With DD-PBE0 on HSE06 geometries, we obtain for Al on Si's site next to Ga on Si's site in diamond cubic Si (space group Fd-3m) (charge -1, spin 1/2, about C3v symmetry, nucleus: Si with 4 Si at 2.35 to 2.36 Å, 5.83 Å from the atom with the most spin, mean of 3 alike) (remark: the isotropic part lacks core polarization) a Si-29 contact hyperfine constant of -8.98 MHz and a ²⁹Si dipolar hyperfine coupling T (A∥ = a_iso + 2T) of -1.79 MHz. Calculations on a vacancy on the C sublattice in 3C-SiC (3C polytype, charge +1, spin 1/2, about Cs symmetry, nucleus: Si with 3 C at 1.86 to 1.90 Å, 3.04 Å from the atom with the most spin) with PBEsol on HSE06 geometries (remark: not a gapped ground state in this method; the isotropic part lacks core polarization) yield a Si-29 contact hyperfine constant of -44.8 MHz and a ²⁹Si dipolar hyperfine coupling T (A∥ = a_iso + 2T) of -6.23 MHz.